DFT results

According to PBE, orthorhombic CsFeSi2O6 (Fdd2) has a calculated density of 3.08 g/cc, a signed distance to the hull of all other phases (positive above) of 51 meV atom⁻¹ and a cohesive energy (E_coh) of 5.59 eV atom⁻¹. According to r2SCAN, KClO4 (Pnma) has a calculated density of 2.57 g/cc, a signed distance to the hull of all other phases (positive above) of 28 meV atom⁻¹ and a cohesive energy (E_coh) of 2.99 eV atom⁻¹. In experiments on it, the density is 2520 kg/m³ (298 K). At the r2SCAN level, tetragonal Pt2ZnAl (P4/mmm) shows a calculated density of 14.05 g/cc, a signed distance to the hull of all other phases (positive above) of 11 meV atom⁻¹, a cohesive energy (E_coh) of 4.97 eV atom⁻¹ and a D(E_F) of 0.22 per eV per atom. At the PBE level, hexagonal Cs5LiSb2 (P63/mmc) shows a calculated density of 3.62 g/cc, a signed distance to the hull of all other phases (positive above) of 0 meV atom⁻¹ and a cohesive energy (E_coh) of 1.74 eV atom⁻¹. At the r2SCAN level, tetragonal CsTi2AsTe2 (P4/mmm) shows a calculated density of 4.93 g/cc, a signed distance to the hull of all other phases (positive above) of 181 meV atom⁻¹, a cohesive energy (E_coh) of 3.83 eV atom⁻¹ and a D(E_F) of 0.30 per eV per atom. At the r2SCAN+U level, tetragonal CoAsO4 (I41md) shows a calculated density of 6.12 g/cc. According to r2SCAN, orthorhombic Zr3H2 (Immm) has a calculated density of 5.99 g/cc and a D(E_F) of 0.803 per eV per atom. According to PBE, cryolite-type Na3YCl6 (P21/c) has a calculated density of 2.34 g/cc, a signed distance to the hull of all other phases (positive above) of 0 meV atom⁻¹ and a cohesive energy (E_coh) of 3.65 eV atom⁻¹. According to PBE, orthorhombic TbPt2Al (Pnma) has a calculated density of 12.86 g/cc and a D(E_F) of 0.50 per eV per atom. At the r2SCAN level, tetragonal RbMnCrS2 (I-4m2) shows a calculated density of 3.47 g/cc and a cohesive energy (E_coh) of 3.49 eV atom⁻¹. According to r2SCAN, KHgAs (P63/mmc) has a calculated density of 5.83 g/cc, a cohesive energy (E_coh) of 1.85 eV atom⁻¹ and a D(E_F) of 0.03 per eV per atom. At the r2SCAN level, Fe6N5 (R-3m) shows a calculated density of 5.67 g/cc, a cohesive energy (E_coh) of 4.77 eV atom⁻¹ and a D(E_F) of 0.336 per eV per atom. According to r2SCAN, Na3BAs2 (Ibam) has a calculated density of 2.48 g/cc, a signed distance to the hull of all other phases (positive above) of 193 meV atom⁻¹ and a cohesive energy (E_coh) of 2.81 eV atom⁻¹. According to r2SCAN, tetragonal LaIr4B4 (P42/n) has a calculated density of 13.39 g/cc, a cohesive energy (E_coh) of 6.99 eV atom⁻¹ and a D(E_F) of 0.248 per eV per atom. At the r2SCAN level, hexagonal Rb3As (P63/m) shows a calculated density of 2.71 g/cc, a signed distance to the hull of all other phases (positive above) of 18 meV atom⁻¹, a cohesive energy (E_coh) of 1.66 eV atom⁻¹ and a D(E_F) of 0.19 per eV per atom. At the r2SCAN+rVV10 level, monoclinic K2H2S3O11 (C2) shows a calculated density of 2.09 g/cc, a signed distance to the hull of all other phases (positive above) of 41 meV atom⁻¹ and a cohesive energy (E_coh) of 4.19 eV atom⁻¹.